Computed values

Crystal  Space group  Method  Remark  Result
V6SiB  Pmc21  r2SCAN  -  mean atomic volume 12 Å³ per atom
Hg$_{3}$Cd$_{4}$Te$_{6}$I$_{2}$ (11-20)  P3m1  r²SCAN+rVV10  -  surface energy 0.3 J m-2
CeMgScN$_{3}$ (105)  Imm2  r2SCAN  -  surface energy 1.1 J m-2
LaTiSbS$_{6}$  P-1  r²SCAN+rVV10  -  calculated band gap 0.0 eV
VPdCuP$_{2}$  Pnma  r²SCAN+rVV10  -  mass density 6.95 g/cm3; E$_{hull}$ (compound itself excluded from the hull) 33 meV per atom; E$_{coh}$ per atom 4.66 eV/atom; density of states at the Fermi energy 0.47 per eV per atom
CaZr$_{5}$C$_{3}$  P1  r2SCAN  -  mean atomic volume 18 Å³ per atom
MgZnTe$_{2}$ (210)  Pna2$_{1}$  r2SCAN  -  surface energy 0.3 J m-2
CaFe$_{3}$O$_{4}$  I-42m  r2SCAN  the magnetic order is undecided  magnetic moment per atom 0.5 μB/atom
CrSCl  I4$_{1}$/a  r²SCAN+rVV10  -  calculated band gap 1.0 eV
BaCaPb2Sn2  R-3m  r2SCAN  -  E$_{hull}$ (compound itself excluded from the hull) 44 meV per atom; density of states at the Fermi energy 0.05 per eV per atom
Bi$_{4}$As$_{2}$S$_{3}$  Pnma  r²SCAN+rVV10  -  mass density 7.55 g/cm3; E$_{hull}$ (compound itself excluded from the hull) 78 meV per atom; E$_{coh}$ per atom 3.03 eV/atom
Sr$_{4}$Y$_{2}$(Se$_{2}$)(P$_{2}$Se$_{6}$)Se$_{4}$  P2$_{1}$  r2SCAN  -  calculated band gap 1.5 eV